At the HSE level, CaGe3Te4 in Pm-3m shows a computed least direct gap of 0.77 eV.